Relaxed structures from a DFT study of atomic Cl adsorbed on Co/Si-terminated CoSi(100) precovered with 5.1 I per nm²

They can include metastable forms and reference structures, such as a clean host or a free molecule. Learned potentials proposed many of the starting structures, and made any amorphous part.

A slab (ClCo48I6Si48), relaxed in rev-vdW-DF2 with the first 48 atoms held:
103
Lattice="12.4992 0 0 -3.1248 9.3744 0 0 0 22.5" pbc="T T F"
Co 0 2.219 6
Co 6.25 2.219 6
Co 3.125 5.344 6
Co 9.374 5.344 6
Co 0 8.469 6
Co 6.25 8.469 6
Si 0.983 0 6.055
Si 7.232 0 6.055
Si 4.107 3.125 6.055
Si 10.357 3.125 6.055
Si 0.983 6.25 6.055
Si 7.232 6.25 6.055
Si 4.687 0.58 6.874
Si 10.937 0.58 6.874
Co 2.468 1.562 6.929
Co 8.718 1.562 6.929
Si 1.562 3.704 6.874
Si 7.812 3.704 6.874
Co -0.657 4.687 6.929
Co 5.593 4.687 6.929
Si -1.562 6.829 6.874
Si 4.687 6.829 6.874
Co 2.468 7.812 6.929
Co 8.718 7.812 6.929
Co 4.687 2.468 8.21
Co 10.937 2.468 8.21
Co 1.562 5.593 8.21
Co 7.812 5.593 8.21
Co -1.562 8.718 8.21
Co 4.687 8.718 8.21
Si 0.58 1.562 8.264
Si 6.829 1.562 8.264
Si 3.704 4.687 8.264
Si 9.954 4.687 8.264
Si 0.58 7.812 8.264
Si 6.829 7.812 8.264
Co 5.344 0 9.139
Co 11.594 0 9.139
Si 3.125 0.983 9.084
Si 9.374 0.983 9.084
Co 2.219 3.125 9.139
Co 8.469 3.125 9.139
Si 0 4.107 9.084
Si 6.25 4.107 9.084
Co -0.906 6.25 9.139
Co 5.344 6.25 9.139
Si 3.125 7.232 9.084
Si 9.374 7.232 9.084
Co 0.016 2.213 10.411
Co 6.265 2.215 10.421
Co 3.143 5.356 10.419
Co 9.391 5.352 10.412
Co 0.022 8.469 10.418
Co 6.257 8.467 10.429
Si 4.116 3.127 10.475
Si 10.361 3.113 10.478
Si 0.992 6.253 10.481
Si 7.235 6.252 10.489
Si 4.107 9.349 10.51
Si -2.133 9.363 10.479
Si 10.95 0.549 11.323
Si 4.693 0.557 11.323
Co 2.474 1.544 11.308
Co 8.742 1.519 11.335
Si 1.565 3.677 11.312
Si 7.834 3.679 11.309
Co -0.664 4.666 11.309
Co 5.622 4.657 11.323
Si -1.543 6.806 11.322
Si 4.695 6.802 11.347
Co 8.729 7.808 11.337
Co 2.488 7.781 11.371
Co 4.717 2.497 12.569
Co 10.979 2.458 12.584
Co 1.584 5.569 12.557
Co 7.867 5.609 12.587
Co -1.512 8.718 12.589
Co 4.721 8.714 12.648
Si 0.581 1.499 12.784
Si 6.83 1.518 12.788
Si 9.957 4.627 12.796
Si 3.695 4.669 12.807
Si 0.601 7.747 12.827
Si 6.834 7.764 12.83
Co 8.475 3.01 13.438
Co 5.378 6.123 13.447
Si 3.213 0.923 13.513
Si 9.461 0.897 13.541
Co 2.214 2.99 13.468
Si 0.082 4.026 13.511
Si 6.381 4.02 13.522
Co -0.893 6.112 13.489
Si 9.472 7.142 13.506
Co 2.223 9.294 13.454
Co 8.486 9.243 13.552
Si 3.258 7.154 13.736
Cl 2.639 6.701 15.717
I 4.553 0.593 15.818
I 8.637 2.138 15.846
I 5.818 5.15 15.845
I 1.421 3.249 15.853
I -1.629 6.24 15.892
I 11.842 0.04 15.999

A slab (ClCo48I6Si48), relaxed in rev-vdW-DF2 with the first 48 atoms held:
103
Lattice="12.4992 0 0 -3.1248 9.3744 0 0 0 22.5" pbc="T T F"
Co 0 2.219 6
Co 6.25 2.219 6
Co 3.125 5.344 6
Co 9.374 5.344 6
Co 0 8.469 6
Co 6.25 8.469 6
Si 0.983 0 6.055
Si 7.232 0 6.055
Si 4.107 3.125 6.055
Si 10.357 3.125 6.055
Si 0.983 6.25 6.055
Si 7.232 6.25 6.055
Si 4.687 0.58 6.874
Si 10.937 0.58 6.874
Co 2.468 1.562 6.929
Co 8.718 1.562 6.929
Si 1.562 3.704 6.874
Si 7.812 3.704 6.874
Co -0.657 4.687 6.929
Co 5.593 4.687 6.929
Si -1.562 6.829 6.874
Si 4.687 6.829 6.874
Co 2.468 7.812 6.929
Co 8.718 7.812 6.929
Co 4.687 2.468 8.21
Co 10.937 2.468 8.21
Co 1.562 5.593 8.21
Co 7.812 5.593 8.21
Co -1.562 8.718 8.21
Co 4.687 8.718 8.21
Si 0.58 1.562 8.264
Si 6.829 1.562 8.264
Si 3.704 4.687 8.264
Si 9.954 4.687 8.264
Si 0.58 7.812 8.264
Si 6.829 7.812 8.264
Co 5.344 0 9.139
Co 11.594 0 9.139
Si 3.125 0.983 9.084
Si 9.374 0.983 9.084
Co 2.219 3.125 9.139
Co 8.469 3.125 9.139
Si 0 4.107 9.084
Si 6.25 4.107 9.084
Co -0.906 6.25 9.139
Co 5.344 6.25 9.139
Si 3.125 7.232 9.084
Si 9.374 7.232 9.084
Co 0.01 2.216 10.409
Co 6.268 2.209 10.427
Co 3.144 5.344 10.414
Co 9.39 5.339 10.411
Co 0.011 8.47 10.412
Co 6.243 8.474 10.433
Si 4.115 3.114 10.478
Si 10.359 3.11 10.488
Si 0.991 6.246 10.471
Si 7.236 6.242 10.473
Si -2.137 9.373 10.472
Si 4.107 9.365 10.538
Si 4.695 0.553 11.327
Si 10.946 0.562 11.318
Co 2.484 1.536 11.322
Si 1.572 3.674 11.312
Si 7.824 3.676 11.321
Co -0.64 4.661 11.315
Co 5.608 4.659 11.315
Si -1.547 6.804 11.306
Si 4.696 6.815 11.325
Co 2.488 7.779 11.334
Co 8.741 7.781 11.31
Co 8.735 1.533 11.405
Co 4.717 2.496 12.588
Co 11.005 2.509 12.6
Co 1.587 5.602 12.565
Co 7.848 5.606 12.565
Co -1.532 8.733 12.564
Si 6.855 7.745 12.741
Co 4.708 8.696 12.717
Si 0.585 1.518 12.781
Si 6.801 1.548 12.8
Si 3.684 4.634 12.776
Si 9.949 4.664 12.767
Si 0.55 7.766 12.758
Co 8.482 9.271 13.427
Si 3.214 0.924 13.533
Co 2.201 3.023 13.467
Co 8.479 3.064 13.517
Si 0.119 4.045 13.524
Si 6.349 4.053 13.524
Co -0.912 6.128 13.455
Co 5.313 6.128 13.451
Si 3.17 7.108 13.532
Si 9.494 7.157 13.523
Co 2.152 9.285 13.468
Si 9.58 1.002 13.603
Cl 5.298 9.263 15.072
I 2.208 8.153 15.832
I 8.805 8.311 15.833
I 2.457 2.107 15.87
I 5.481 5.254 15.854
I -0.596 5.372 15.858
I 8.878 3.284 15.962

A slab (ClCo48I6Si48), relaxed in rev-vdW-DF2 with the first 48 atoms held:
103
Lattice="12.4992 0 0 -3.1248 9.3744 0 0 0 22.5" pbc="T T F"
Co 0 2.219 6
Co 6.25 2.219 6
Co 3.125 5.344 6
Co 9.374 5.344 6
Co 0 8.469 6
Co 6.25 8.469 6
Si 0.983 0 6.055
Si 7.232 0 6.055
Si 4.107 3.125 6.055
Si 10.357 3.125 6.055
Si 0.983 6.25 6.055
Si 7.232 6.25 6.055
Si 4.687 0.58 6.874
Si 10.937 0.58 6.874
Co 2.468 1.562 6.929
Co 8.718 1.562 6.929
Si 1.562 3.704 6.874
Si 7.812 3.704 6.874
Co -0.657 4.687 6.929
Co 5.593 4.687 6.929
Si -1.562 6.829 6.874
Si 4.687 6.829 6.874
Co 2.468 7.812 6.929
Co 8.718 7.812 6.929
Co 4.687 2.468 8.21
Co 10.937 2.468 8.21
Co 1.562 5.593 8.21
Co 7.812 5.593 8.21
Co -1.562 8.718 8.21
Co 4.687 8.718 8.21
Si 0.58 1.562 8.264
Si 6.829 1.562 8.264
Si 3.704 4.687 8.264
Si 9.954 4.687 8.264
Si 0.58 7.812 8.264
Si 6.829 7.812 8.264
Co 5.344 0 9.139
Co 11.594 0 9.139
Si 3.125 0.983 9.084
Si 9.374 0.983 9.084
Co 2.219 3.125 9.139
Co 8.469 3.125 9.139
Si 0 4.107 9.084
Si 6.25 4.107 9.084
Co -0.906 6.25 9.139
Co 5.344 6.25 9.139
Si 3.125 7.232 9.084
Si 9.374 7.232 9.084
Co 0.015 2.217 10.414
Co 6.266 2.214 10.422
Co 9.393 5.349 10.414
Co 3.142 5.354 10.419
Co 0.026 8.468 10.418
Co 6.256 8.466 10.429
Si 4.115 3.126 10.475
Si 10.361 3.117 10.482
Si 7.234 6.247 10.484
Si 0.993 6.251 10.483
Si 4.107 9.349 10.51
Si -2.13 9.37 10.473
Si 4.694 0.557 11.323
Si 10.949 0.552 11.32
Co 2.473 1.548 11.308
Co 8.743 1.518 11.338
Si 1.563 3.68 11.314
Si 7.835 3.674 11.311
Co -0.669 4.678 11.324
Co 5.62 4.652 11.325
Si -1.537 6.812 11.313
Si 4.694 6.8 11.347
Co 8.731 7.809 11.322
Co 2.487 7.78 11.369
Co 4.717 2.495 12.571
Co 10.978 2.458 12.59
Co 1.578 5.571 12.564
Co 7.865 5.605 12.579
Co -1.508 8.726 12.581
Co 4.719 8.715 12.649
Si 0.578 1.499 12.787
Si 6.828 1.516 12.793
Si 9.959 4.622 12.81
Si 3.693 4.67 12.81
Si 0.599 7.748 12.824
Si 6.827 7.763 12.816
Co 8.48 3.004 13.443
Co 5.385 6.119 13.442
Si 9.463 7.145 13.44
Si 3.212 0.93 13.513
Si 9.469 0.892 13.545
Co 2.208 2.996 13.473
Si 0.068 4.032 13.519
Si 6.384 4.013 13.524
Co -0.923 6.133 13.534
Co 8.489 9.226 13.539
Co 2.218 9.287 13.458
Si 3.263 7.154 13.741
Cl 2.693 6.688 15.73
I 4.526 0.551 15.821
I 5.857 5.156 15.843
I 8.69 2.127 15.856
I 1.368 3.195 15.852
I -1.181 6.318 15.994
I 8.726 9.17 15.995

A slab (Co48I6Si48), relaxed in rev-vdW-DF2 with the first 48 atoms held:
102
Lattice="12.4992 0 0 -3.1248 9.3744 0 0 0 22.5" pbc="T T F"
Co 0 2.219 6
Co 6.25 2.219 6
Co 3.125 5.344 6
Co 9.374 5.344 6
Co 0 8.469 6
Co 6.25 8.469 6
Si 0.983 0 6.055
Si 7.232 0 6.055
Si 4.107 3.125 6.055
Si 10.357 3.125 6.055
Si 0.983 6.25 6.055
Si 7.232 6.25 6.055
Si 4.687 0.58 6.874
Si 10.937 0.58 6.874
Co 2.468 1.562 6.929
Co 8.718 1.562 6.929
Si 1.562 3.704 6.874
Si 7.812 3.704 6.874
Co -0.657 4.687 6.929
Co 5.593 4.687 6.929
Si -1.562 6.829 6.874
Si 4.687 6.829 6.874
Co 2.468 7.812 6.929
Co 8.718 7.812 6.929
Co 4.687 2.468 8.21
Co 10.937 2.468 8.21
Co 1.562 5.593 8.21
Co 7.812 5.593 8.21
Co -1.562 8.718 8.21
Co 4.687 8.718 8.21
Si 0.58 1.562 8.264
Si 6.829 1.562 8.264
Si 3.704 4.687 8.264
Si 9.954 4.687 8.264
Si 0.58 7.812 8.264
Si 6.829 7.812 8.264
Co 5.344 0 9.139
Co 11.594 0 9.139
Si 3.125 0.983 9.084
Si 9.374 0.983 9.084
Co 2.219 3.125 9.139
Co 8.469 3.125 9.139
Si 0 4.107 9.084
Si 6.25 4.107 9.084
Co -0.906 6.25 9.139
Co 5.344 6.25 9.139
Si 3.125 7.232 9.084
Si 9.374 7.232 9.084
Co 0.015 2.218 10.419
Co 6.266 2.217 10.424
Co 3.141 5.343 10.418
Co 9.389 5.345 10.421
Co 0.02 8.465 10.417
Co 6.265 8.466 10.428
Si 4.116 3.122 10.478
Si 10.361 3.12 10.486
Si 0.991 6.242 10.478
Si 7.237 6.245 10.489
Si -2.132 9.37 10.475
Si 4.118 9.369 10.484
Si 4.694 0.553 11.324
Si 10.951 0.556 11.324
Co 2.475 1.544 11.316
Co 8.742 1.532 11.34
Si 1.568 3.676 11.317
Si 7.827 3.682 11.32
Co -0.66 4.68 11.334
Co 5.611 4.663 11.336
Si -1.544 6.808 11.314
Si 4.703 6.807 11.326
Co 2.483 7.796 11.323
Co 8.732 7.807 11.329
Co 4.718 2.469 12.584
Co 10.974 2.466 12.598
Co 1.586 5.578 12.582
Co 7.847 5.611 12.603
Co -1.511 8.721 12.586
Co 4.732 8.742 12.607
Si 0.577 1.5 12.791
Si 6.819 1.509 12.797
Si 3.701 4.623 12.796
Si 9.949 4.627 12.819
Si 0.589 7.742 12.799
Si 6.823 7.761 12.822
Si 9.461 7.147 13.448
Si 3.217 0.91 13.518
Si 9.473 0.91 13.543
Co 2.218 2.982 13.486
Co 8.45 3.024 13.461
Si 0.074 4.021 13.516
Si 6.35 4.03 13.536
Co -0.918 6.129 13.542
Co 5.311 6.145 13.481
Si 3.219 7.154 13.469
Co 2.219 9.228 13.499
Co 8.484 9.233 13.54
I 4.62 0.226 15.891
I 8.665 2.085 15.856
I 1.512 3.269 15.883
I 5.604 5.162 15.875
I -1.007 6.348 16.006
I 8.77 9.178 15.999
